Computed values

| Crystal | Space group | System | Theory | Remark | Result |
|---|---|---|---|---|---|
| Y₄PtGa₃ | Cm | neutral Pt_{Y} center (next to 5 Ga and 2 Pt), 32-atom supercell, referenced to the pure elements | MACE-MPA-0 (machine-learned potential) | - | formation energy 0.63 eV |
| In₆P₂As₃Sb | P4̄m2 | neutral Va_{In} center (site 2 of 3), 24-atom supercell | r²SCAN+rVV10 | - | computed gap between filled and empty levels 0.000 eV |
| (1 1 0) La₂ScZn surface | P4mm | t_film = 7.5 Å | HSE06 | doubtful: it includes the strain energy of another functional's geometry | surface energy 0.82 J/m2 |
| Cu₄Al₄Te₃SeS₄ | P1 | - | r2SCAN | - | formation energy -0.70 eV/atom |
| LaAg₅ | F4̄3m | neutral Nᵢ center, lanthanum-rich, 24 atoms/cell | r2SCAN | - | formation energy 0.93 eV |
| ZrTiSn₂S₈ | P2/m | As_{S} center (next to 2 Sn and 1 Zr), 1 out of 16 | HSE06+D3(BJ) | - | density of states within about 0.4 eV of the Fermi level 0.145 states/eV per atom |
| (101̄0) TiCu₂ surface | P6₃/mmc | t_film = 4.2 Å | HSE12 | - | magnetic moment 0.43 μB/atom |
| (101̄1) SrOs₂O₆ surface | P3̄1m | t_film = 10.2 Å | vdW-DF3-opt2 | doubtful: it includes the strain energy of another functional's geometry | surface energy 0.94 J/m2 |
| SrCa₂ZnO₄ | Cmcm | Al_{Zn} center, 1 out of 4 | PBEsol | - | substitution energy -1.48 eV |
| (1 0 0) AgIn₂AsSe₂ surface | I4̄m2 | t_film = 8.5 Å | r²SCAN+D3(BJ)-ATM | - | ionization potential 4.70 eV |
| TiNb4Mo5 | P4/mmm | (110) surface, 4.5 Å film | HSE06 | doubtful | density of states within about 0.2 eV of the Fermi level 1.069 states/eV per atom |
| Bi₃SbS₂Te₄ | Pm | P_{Sb} center, 1 out of 4 | SCAN+rVV10 | - | computed widest gap near the Fermi level 0.412 eV; computed gap between filled and empty levels 0.412 eV |
| NaH3ZnO3 | P42bc | - | HSE06 | - | computed smallest direct gap 5.182 eV |
| (112̄0) MoRu₇ surface | P6̄m2 | t_film = 6.8 Å | r2SCAN | - | mean distance to the nearest neighbour 2.547 Å; distance between the film's outermost nuclei 5.510 Å; shortest distance between two atoms 2.484 Å |
| TaNbNi₂ | Imma | - | HSE06 | - | volume 14.3 Å³/atom |
| La3Bi2Te | P-3m1 | neutral Te vacancy, 24-atom cell, from the pure elements | r2SCAN | - | formation energy 4.69 eV |
| (0 0 1) Zr₂InN surface | Cmcm | t_film = 6.9 Å | r2SCAN | - | surface energy 1.31 J/m2 |
| (1 0 0) CaMg₂Cu₄ surface | I4/mmm | t_film = 16.4 Å | LDA | - | computed band gap 0.00 eV |
| Cu₃V₂O₈ | - | thin (001)-oriented layer, approximately 12 Å thick | PBEsol | - | magnetic moment 0.08 μB/atom |
| Ca2Zn7Ga | P-4m2 | - | r2SCAN | - | density of states within about 0.4 eV of the Fermi level 0.406 states/eV per atom |
| CuMnTe₂ | P4̄m2 | - | LAK | doubtful: it includes the strain energy of another functional's geometry | formation energy -0.32 eV/atom |
| (1 1 0) LiNbFeSn surface | F4̄3m | t_film = 4.3 Å | r²SCAN+rVV10 | doubtful | magnetic moment 0.54 μB/atom |
| Ta₄InC₂P | P6̄m2 | neutral P_{C} center, 32-atom supercell | r2SCAN | - | density of states within about 0.4 eV of the Fermi level 0.367 states/eV per atom |
| LaPrRh₆B₄ | P6/mmm | - | SevenNet-l3i5 (machine-learned potential) | - | volume 13.9 Å³/atom |
| SrAuAg | Pnma | - | r²SCAN+SOC | - | density of states within about 0.4 eV of the Fermi level 0.325 states/eV per atom |
| monoclinic InVO₄ | C2/m | Cd_{In} center (site 1 of 2), 1 out of 4 | RS-DDH | - | computed gap between filled and empty levels 3.005 eV; net spin moment of the cell 1 μB; largest spin moment on one atom 0.398 μB |
| (1 0 1) RuCuAl₄ surface | P4/mmm | t_film = 10.0 Å | r2SCAN | doubtful: the k-mesh, or the interpolation on it, may be too coarse | density of states within about 0.2 eV of the Fermi level 0.464 states/eV per atom |
| In5GaN6 | P2 | - | r2SCAN | - | lattice constant a 4.920 Å; lattice constant b 4.921 Å; lattice constant c 7.771 Å |
| Ni6BSn2 | Fm-3m | - | LDA | - | density of states within about 0.4 eV of the Fermi level 0.599 states/eV per atom |
| V₃RuRh₄ | Amm2 | Mn_{V} center (site 1 of 3), 1 out of 12 | r2SCAN | doubtful: the cells may be in different spin or electronic states, so their differences needn't come from the stated change | lattice constant a 4.281 Å; lattice constant b 5.404 Å; lattice constant c 9.340 Å; mean distance from the doped site to its 12 nearest neighbours 2.685 Å; change in volume per atom 0.589 % |
| Cd2AlGaBi2Te2 | Pm | - | BEEF-vdW | doubtful: it includes the strain energy of another functional's geometry | energy of mixing from CdGaBiTe and CdAlBiTe in the R3m structure 0.635 meV/atom |
| (112̄0) Hf₂PbC MAX phase surface | - | t_film = 5.0 Å | HSE06 | doubtful: it includes the strain energy of another functional's geometry | surface energy 2.04 J/m2 |